DFT results

With PET-OMAD-S (machine-learned potential), we obtain for TaNbB4 in P6/mmm (2 + 2 superlattice) an arithmetic mean of the Voigt and Reuss shear moduli of 187.0 GPa, a modulus of elasticity (Hill average) of 453.5 GPa, a C11 of 525.7 GPa, a C12 of 112.5 GPa, a C13 of 180.3 GPa and a C33 of 376.8 GPa. With PET-OMat-S (machine-learned potential), we obtain for MnRuP4 in P2/m an arithmetic mean of the Voigt and Reuss shear moduli of 111.8 GPa, a modulus of elasticity (Hill average) of 276.1 GPa, a maximum zone-centre vibrational frequency of the computational cell of 437.4 cm⁻¹, a Voigt-Reuss-Hill Poisson ratio ν_VRH of 0.235, a polycrystalline longitudinal sound velocity of 7.624 km/s and a polycrystalline transverse sound velocity of 4.487 km/s.